Computed values

Task: estimate the DFT (PBEsol) result for Al₂GaSb₂As [P3m1].
Answer: formation energy -0.2 eV/atom